Relaxed structures from a DFT study of interstitial Pt at the 90° Shockley partial in Si (Fd-3m)

They can include metastable forms and reference structures, such as a clean host or a free molecule. Learned potentials proposed many of the starting structures, and made any amorphous part.

The defect in the dipole's cell (PtSi576, charge +1), relaxed in r2SCAN:
577
Lattice="18.8433 -18.9121 -0.0004 21.0148 18.9121 -0.0003 0 0 15.3992" pbc="T T T"
Si 16.443 -13.001 0.036
Si 23.084 -12.984 0.044
Si 18.66 -12.209 0.035
Si 25.259 -12.143 0.042
Si 11.927 -9.85 0.027
Si 18.635 -9.848 -0.002
Si 25.242 -9.802 0
Si 7.476 -6.649 0.046
Si 9.708 -5.788 0.043
Si 30.665 3.438 0.03
Si 30.695 5.837 0.031
Si 32.934 6.664 0.033
Si 26.25 9.071 0.006
Si 21.788 9.844 -0.001
Si 28.491 9.867 0.031
Si 15.187 12.141 0.043
Si 21.762 12.205 0.027
Si 17.372 12.945 0.008
Si 23.974 13 0.04
Si 17.296 15.283 0.023
Si 21.002 -16.151 0.086
Si 16.534 -15.361 0.071
Si 9.698 -3.373 0.064
Si 31.943 -2.92 0.145
Si 5.073 -2.746 0.097
Si 38.05 -0.407 0.086
Si 35.841 0.392 0.053
Si 35.336 2.725 0.071
Si 8.641 2.895 0.129
Si 4.338 3.572 0.095
Si 23.878 15.36 0.074
Si 19.454 16.139 0.057
Si 4.736 -0.392 0.245
Si 2.479 0.402 0.164
Si 9.088 0.617 0.528
Si 32.447 -0.694 0.7
Si 11.356 0.623 1.425
Si 15.741 -0.404 1.699
Si 19.903 -3.552 1.842
Si 13.151 -3.479 1.825
Si 15.451 -2.749 1.827
Si 22.141 -2.743 1.841
Si 34.644 -0.584 1.782
Si 22.405 -0.389 1.788
Si 18.003 0.383 1.769
Si 24.664 0.409 1.757
Si 18.28 2.732 1.828
Si 11.77 2.905 1.787
Si 20.513 3.541 1.846
Si 13.985 3.588 1.81
Si 15.269 -9.875 1.923
Si 21.949 -9.842 1.923
Si 28.519 -9.798 1.877
Si 17.506 -9.08 1.916
Si 24.148 -9.028 1.919
Si 30.74 -6.786 1.878
Si 17.552 -6.71 1.88
Si 24.18 -6.68 1.888
Si 13.086 -5.859 1.878
Si 19.787 -5.915 1.877
Si 26.389 -5.896 1.875
Si 26.475 -3.551 1.865
Si 28.682 -2.786 1.886
Si 28.884 -0.422 1.865
Si 24.948 2.762 1.859
Si 27.22 3.557 1.905
Si 14.049 5.927 1.852
Si 20.629 5.9 1.879
Si 27.312 5.919 1.924
Si 16.259 6.684 1.875
Si 22.858 6.7 1.892
Si 9.681 6.798 1.867
Si 16.287 9.026 1.914
Si 22.9 9.063 1.922
Si 11.901 9.809 1.875
Si 18.484 9.833 1.918
Si 25.127 9.856 1.935
Si 18.455 12.186 1.949
Si 17.68 -16.155 1.994
Si 19.88 -15.356 2.001
Si 19.778 -12.999 1.963
Si 15.266 -12.261 1.95
Si 21.978 -12.199 1.962
Si 10.811 -9.024 1.953
Si 10.828 -6.621 1.957
Si 32.938 -6.048 1.996
Si 6.322 -5.882 1.977
Si 6.25 -3.512 2.01
Si 35.066 -2.885 1.959
Si 8.471 -2.65 2.024
Si 31.713 2.663 2.025
Si 5.433 2.767 2.03
Si 34.054 3.402 1.975
Si 7.562 3.66 2.041
Si 34.04 5.815 1.956
Si 7.503 5.992 1.972
Si 29.58 6.653 1.964
Si 29.602 9.05 1.96
Si 25.11 12.224 1.961
Si 20.649 12.989 1.957
Si 20.547 15.345 1.988
Si 22.74 16.148 2.005
Si 32.913 -3.733 2.078
Si 1.408 -0.404 2.085
Si 39.01 0.396 2.055
Si 5.806 0.421 2.193
Si 31.112 0.363 2.291
Si 8.085 -0.314 2.385
Si 12.373 -0.31 3.421
Si 14.667 0.396 3.601
Si 12.029 -2.651 3.742
Si 19.077 -0.409 3.704
Si 25.599 -0.392 3.735
Si 21.328 0.402 3.721
Si 27.806 0.392 3.741
Si 14.992 2.739 3.728
Si 10.768 3.754 3.737
Si 18.623 -9.861 3.844
Si 25.223 -9.827 3.848
Si 14.16 -9.06 3.843
Si 20.84 -9.064 3.841
Si 27.421 -9.052 3.805
Si 14.196 -6.677 3.806
Si 20.877 -6.704 3.808
Si 27.426 -6.732 3.798
Si 29.646 -6.057 3.796
Si 16.451 -5.912 3.799
Si 23.091 -5.898 3.806
Si 29.653 -3.752 3.788
Si 16.554 -3.548 3.758
Si 23.189 -3.542 3.778
Si 18.816 -2.762 3.764
Si 25.404 -2.748 3.776
Si 28.303 2.718 3.844
Si 21.594 2.755 3.774
Si 17.216 3.522 3.756
Si 23.848 3.553 3.788
Si 17.325 5.877 3.795
Si 23.961 5.917 3.818
Si 10.774 6.059 3.78
Si 12.993 6.734 3.78
Si 19.538 6.684 3.807
Si 26.204 6.713 3.848
Si 19.578 9.042 3.839
Si 12.999 9.055 3.803
Si 21.789 9.844 3.85
Si 20.998 -16.156 3.932
Si 16.5 -15.388 3.898
Si 16.421 -13.021 3.876
Si 23.076 -12.995 3.893
Si 18.643 -12.225 3.877
Si 25.25 -12.161 3.89
Si 11.922 -9.86 3.872
Si 7.477 -6.647 3.898
Si 9.709 -5.787 3.894
Si 9.7 -3.372 3.914
Si 5.075 -2.748 3.945
Si 37.819 -0.421 3.913
Si 35.469 0.328 3.863
Si 35.285 2.706 3.887
Si 4.333 3.565 3.943
Si 30.676 5.837 3.919
Si 32.926 6.648 3.885
Si 26.246 9.084 3.866
Si 15.207 9.796 3.851
Si 28.49 9.87 3.886
Si 15.186 12.122 3.907
Si 21.763 12.205 3.879
Si 17.353 12.968 3.882
Si 23.975 12.999 3.89
Si 17.267 15.318 3.928
Si 23.879 15.358 3.922
Si 19.427 16.151 3.911
Si 31.778 -2.881 3.975
Si 2.485 0.4 4.008
Si 8.641 2.894 3.978
Si 30.635 3.44 3.962
Si 4.741 -0.394 4.093
Si 31.169 -0.635 4.43
Si 9.089 0.617 4.376
Si 11.357 0.623 5.274
Si 28.977 -0.65 5.435
Si 15.743 -0.404 5.553
Si 18.006 0.382 5.626
Si 11.769 2.904 5.637
Si 28.518 -9.801 5.728
Si 30.737 -6.795 5.73
Si 17.556 -6.702 5.73
Si 24.153 -6.71 5.736
Si 13.087 -5.861 5.727
Si 19.789 -5.911 5.73
Si 26.356 -5.947 5.72
Si 19.896 -3.551 5.699
Si 26.404 -3.616 5.702
Si 13.153 -3.48 5.675
Si 28.609 -2.939 5.689
Si 15.453 -2.75 5.678
Si 22.128 -2.744 5.703
Si 22.354 -0.389 5.672
Si 24.581 0.422 5.665
Si 18.279 2.731 5.682
Si 24.931 2.766 5.724
Si 20.512 3.54 5.702
Si 13.984 3.586 5.659
Si 14.049 5.924 5.7
Si 20.627 5.9 5.732
Si 16.261 6.675 5.725
Si 22.856 6.7 5.746
Si 9.682 6.796 5.717
Si 11.903 9.802 5.728
Si 17.659 -16.159 5.827
Si 19.865 -15.364 5.841
Si 13.075 -13.03 5.809
Si 19.766 -13.007 5.807
Si 15.303 -12.223 5.799
Si 21.967 -12.212 5.809
Si 21.935 -9.857 5.771
Si 15.286 -9.85 5.771
Si 17.518 -9.066 5.765
Si 24.131 -9.052 5.768
Si 10.812 -9.028 5.802
Si 10.83 -6.624 5.805
Si 32.919 -5.997 5.814
Si 6.322 -5.881 5.828
Si 34.984 -2.777 5.841
Si 38.948 0.388 5.838
Si 27.216 3.536 5.762
Si 34.155 3.507 5.826
Si 27.31 5.905 5.775
Si 7.502 5.99 5.822
Si 29.571 6.661 5.834
Si 16.292 9.013 5.764
Si 22.899 9.063 5.774
Si 29.6 9.055 5.818
Si 18.484 9.831 5.766
Si 25.124 9.863 5.792
Si 18.456 12.185 5.798
Si 25.109 12.23 5.815
Si 20.647 12.997 5.803
Si 20.546 15.356 5.832
Si 22.739 16.152 5.846
Si 32.855 -3.662 5.879
Si 6.251 -3.511 5.859
Si 8.472 -2.649 5.873
Si 1.369 -0.406 5.891
Si 34.563 -0.434 5.923
Si 31.922 2.674 5.87
Si 5.433 2.767 5.877
Si 7.562 3.659 5.89
Si 5.809 0.421 6.04
Si 8.087 -0.313 6.235
Si 32.292 0.334 6.193
Si 12.374 -0.31 7.271
Si 28.022 0.317 7.396
Si 25.733 -0.397 7.517
Si 14.666 0.398 7.453
Si 27.426 -6.735 7.648
Si 29.647 -6.06 7.648
Si 29.649 -3.755 7.626
Si 16.552 -3.547 7.612
Si 23.202 -3.535 7.631
Si 18.813 -2.762 7.622
Si 12.029 -2.651 7.591
Si 25.422 -2.745 7.62
Si 19.066 -0.409 7.572
Si 21.31 0.404 7.602
Si 14.989 2.742 7.58
Si 28.379 2.669 7.639
Si 21.592 2.755 7.632
Si 17.213 3.521 7.609
Si 10.768 3.754 7.587
Si 17.323 5.876 7.648
Si 10.774 6.058 7.631
Si 12.996 6.729 7.63
Si 16.445 -12.995 7.729
Si 23.072 -12.997 7.74
Si 18.662 -12.209 7.729
Si 25.247 -12.163 7.74
Si 11.927 -9.853 7.725
Si 18.633 -9.848 7.696
Si 25.221 -9.829 7.698
Si 14.166 -9.055 7.694
Si 20.848 -9.056 7.693
Si 27.42 -9.054 7.657
Si 14.198 -6.674 7.658
Si 20.884 -6.696 7.66
Si 16.453 -5.911 7.651
Si 23.098 -5.893 7.658
Si 9.71 -5.788 7.743
Si 23.845 3.557 7.651
Si 23.959 5.919 7.674
Si 19.535 6.685 7.658
Si 26.206 6.704 7.697
Si 32.942 6.66 7.735
Si 13.003 9.048 7.651
Si 19.576 9.043 7.688
Si 26.249 9.079 7.715
Si 15.206 9.809 7.682
Si 21.786 9.847 7.699
Si 28.489 9.874 7.741
Si 15.184 12.14 7.719
Si 21.761 12.209 7.724
Si 17.354 12.983 7.718
Si 23.972 13.006 7.739
Si 17.261 15.338 7.748
Si 20.989 -16.156 7.774
Si 16.543 -15.356 7.756
Si 7.477 -6.645 7.75
Si 9.701 -3.373 7.763
Si 31.783 -2.895 7.819
Si 5.074 -2.744 7.791
Si 37.95 -0.401 7.801
Si 2.458 0.397 7.83
Si 35.701 0.398 7.795
Si 35.344 2.754 7.757
Si 8.641 2.895 7.828
Si 30.713 3.39 7.774
Si 4.328 3.562 7.788
Si 30.706 5.806 7.751
Si 23.877 15.365 7.768
Si 19.433 16.153 7.758
Si 4.724 -0.392 7.926
Si 31.327 -0.612 8.188
Si 9.092 0.619 8.225
Si 11.358 0.624 9.125
Si 29.089 -0.598 9.227
Si 15.736 -0.404 9.408
Si 26.454 -3.579 9.547
Si 13.15 -3.479 9.527
Si 28.673 -2.89 9.536
Si 15.449 -2.75 9.53
Si 22.429 -0.389 9.506
Si 17.994 0.383 9.486
Si 24.699 0.403 9.477
Si 18.275 2.732 9.535
Si 11.768 2.907 9.488
Si 13.982 3.592 9.513
Si 15.293 -9.841 9.623
Si 21.947 -9.845 9.623
Si 28.52 -9.802 9.578
Si 17.525 -9.059 9.617
Si 24.144 -9.037 9.619
Si 30.75 -6.803 9.574
Si 17.563 -6.695 9.582
Si 24.173 -6.692 9.587
Si 32.941 -6.022 9.646
Si 13.087 -5.859 9.578
Si 19.797 -5.906 9.582
Si 26.38 -5.92 9.57
Si 19.908 -3.546 9.551
Si 22.145 -2.739 9.554
Si 24.97 2.754 9.559
Si 20.507 3.541 9.553
Si 27.267 3.498 9.572
Si 14.046 5.932 9.556
Si 20.626 5.9 9.581
Si 27.332 5.878 9.604
Si 16.257 6.687 9.572
Si 22.853 6.703 9.596
Si 9.681 6.795 9.568
Si 16.286 9.03 9.607
Si 22.898 9.066 9.622
Si 11.908 9.797 9.575
Si 18.482 9.838 9.612
Si 25.124 9.864 9.637
Si 18.454 12.193 9.638
Si 17.687 -16.144 9.688
Si 19.887 -15.352 9.696
Si 13.089 -13.015 9.663
Si 19.78 -12.995 9.66
Si 15.316 -12.212 9.652
Si 21.98 -12.201 9.661
Si 10.814 -9.026 9.653
Si 10.829 -6.622 9.656
Si 6.32 -5.875 9.676
Si 32.903 -3.699 9.695
Si 6.25 -3.506 9.706
Si 35.02 -2.779 9.677
Si 8.472 -2.648 9.721
Si 39.034 0.409 9.721
Si 31.962 2.658 9.715
Si 5.427 2.767 9.725
Si 34.18 3.526 9.682
Si 7.559 3.659 9.739
Si 7.501 5.99 9.672
Si 29.592 6.638 9.667
Si 29.608 9.042 9.661
Si 25.109 12.231 9.66
Si 20.649 12.996 9.652
Si 20.55 15.353 9.678
Si 22.745 16.153 9.698
Si 1.421 -0.399 9.761
Si 34.687 -0.422 9.75
Si 5.802 0.421 9.877
Si 32.441 0.322 9.961
Si 8.082 -0.312 10.077
Si 12.367 -0.31 11.123
Si 28.123 0.345 11.255
Si 14.658 0.398 11.304
Si 12.026 -2.652 11.442
Si 19.089 -0.408 11.411
Si 25.813 -0.387 11.377
Si 21.348 0.4 11.429
Si 14.988 2.741 11.43
Si 10.765 3.757 11.438
Si 18.641 -9.841 11.547
Si 25.229 -9.822 11.549
Si 14.169 -9.051 11.545
Si 20.857 -9.048 11.544
Si 27.427 -9.045 11.507
Si 14.2 -6.67 11.508
Si 20.896 -6.688 11.511
Si 27.441 -6.725 11.496
Si 29.666 -6.059 11.49
Si 16.455 -5.907 11.501
Si 23.114 -5.882 11.509
Si 29.704 -3.759 11.462
Si 16.556 -3.544 11.461
Si 23.228 -3.524 11.479
Si 18.818 -2.759 11.47
Si 25.455 -2.729 11.467
Si 28.402 2.689 11.492
Si 21.603 2.754 11.472
Si 17.209 3.528 11.459
Si 23.859 3.548 11.48
Si 17.32 5.884 11.496
Si 23.965 5.913 11.514
Si 10.773 6.063 11.483
Si 12.992 6.744 11.487
Si 19.534 6.685 11.505
Si 26.213 6.695 11.524
Si 19.577 9.041 11.531
Si 12.998 9.068 11.514
Si 15.207 9.813 11.536
Si 21.787 9.846 11.548
Si 21 -16.15 11.632
Si 16.557 -15.349 11.611
Si 16.454 -12.988 11.583
Si 23.079 -12.99 11.593
Si 18.67 -12.202 11.581
Si 25.253 -12.156 11.592
Si 11.93 -9.848 11.576
Si 7.475 -6.645 11.595
Si 9.708 -5.787 11.593
Si 9.698 -3.372 11.613
Si 31.867 -2.964 11.641
Si 5.077 -2.745 11.642
Si 35.754 0.404 11.644
Si 35.361 2.758 11.611
Si 30.738 3.385 11.617
Si 4.336 3.569 11.643
Si 30.72 5.803 11.597
Si 32.951 6.666 11.587
Si 26.251 9.073 11.554
Si 28.49 9.873 11.578
Si 15.19 12.142 11.574
Si 21.764 12.207 11.573
Si 17.362 12.979 11.567
Si 23.976 13.002 11.588
Si 17.277 15.332 11.593
Si 23.882 15.361 11.618
Si 19.448 16.152 11.608
Si 37.995 -0.398 11.654
Si 2.503 0.408 11.69
Si 8.638 2.897 11.678
Si 4.751 -0.389 11.782
Si 31.54 -0.674 11.9
Si 9.08 0.618 12.075
Si 29.389 -0.64 12.934
Si 11.349 0.623 12.974
Si 15.741 -0.404 13.251
Si 22.439 -0.387 13.349
Si 18.003 0.385 13.321
Si 24.712 0.405 13.312
Si 11.766 2.904 13.337
Si 28.523 -9.788 13.433
Si 17.565 -6.693 13.431
Si 24.191 -6.679 13.437
Si 13.086 -5.859 13.428
Si 19.799 -5.904 13.43
Si 26.402 -5.9 13.42
Si 26.5 -3.558 13.387
Si 13.15 -3.479 13.376
Si 19.914 -3.544 13.397
Si 28.729 -2.857 13.357
Si 15.45 -2.749 13.378
Si 22.154 -2.737 13.398
Si 18.28 2.734 13.379
Si 24.962 2.758 13.402
Si 20.514 3.542 13.396
Si 27.244 3.52 13.403
Si 13.981 3.589 13.36
Si 14.047 5.927 13.403
Si 20.628 5.902 13.428
Si 27.324 5.893 13.444
Si 16.255 6.688 13.424
Si 22.859 6.7 13.44
Si 9.684 6.806 13.42
Si 11.903 9.834 13.441
Si 17.687 -16.145 13.546
Si 13.095 -13.01 13.516
Si 19.782 -12.992 13.514
Si 15.319 -12.207 13.504
Si 21.982 -12.195 13.513
Si 15.296 -9.837 13.474
Si 21.953 -9.838 13.474
Si 17.527 -9.057 13.467
Si 10.813 -9.025 13.502
Si 24.152 -9.026 13.469
Si 30.743 -6.753 13.451
Si 10.828 -6.621 13.506
Si 32.95 -6.021 13.512
Si 6.321 -5.881 13.526
Si 35.046 -2.783 13.524
Si 34.188 3.532 13.534
Si 7.505 5.996 13.524
Si 29.583 6.655 13.498
Si 16.286 9.03 13.46
Si 22.899 9.063 13.47
Si 29.603 9.052 13.501
Si 18.487 9.825 13.458
Si 25.127 9.856 13.483
Si 18.464 12.173 13.479
Si 25.109 12.225 13.51
Si 20.654 12.99 13.501
Si 20.559 15.346 13.527
Si 22.751 16.15 13.547
Si 19.886 -15.349 13.553
Si 32.932 -3.702 13.572
Si 6.248 -3.51 13.559
Si 8.47 -2.648 13.574
Si 1.45 -0.398 13.606
Si 34.744 -0.419 13.582
Si 39.078 0.414 13.563
Si 31.971 2.673 13.569
Si 5.433 2.77 13.58
Si 7.563 3.664 13.592
Si 5.802 0.423 13.743
Si 32.471 0.34 13.793
Si 8.082 -0.312 13.936
Si 12.37 -0.31 14.969
Pt 30.29 -0.002 14.999
Si 14.663 0.398 15.149
Si 25.774 -0.418 15.225
Si 16.452 -5.91 15.35
Si 16.554 -3.547 15.308
Si 23.226 -3.531 15.324
Si 18.816 -2.76 15.313
Si 25.462 -2.756 15.314
Si 12.027 -2.651 15.291
Si 19.081 -0.408 15.252
Si 21.335 0.403 15.264
Si 28 0.464 15.312
Si 14.991 2.741 15.277
Si 21.601 2.755 15.319
Si 17.214 3.526 15.305
Si 23.857 3.552 15.329
Si 10.767 3.755 15.287
Si 17.322 5.882 15.344
Si 10.774 6.059 15.331
Si 12.994 6.735 15.331
Si 14.164 -9.055 15.394
Si 20.852 -9.052 15.393
Si 27.442 -9.011 15.359
Si 14.198 -6.673 15.358
Si 20.892 -6.693 15.359
Si 27.47 -6.678 15.354
Si 23.109 -5.887 15.356
Si 29.683 -5.93 15.369
Si 29.723 -3.583 15.361
Si 28.327 2.787 15.365
Si 23.965 5.915 15.363
Si 19.537 6.686 15.356
Si 26.214 6.694 15.379
Si 19.576 9.045 15.387
Si 13.002 9.055 15.355
Si 15.206 9.811 15.393
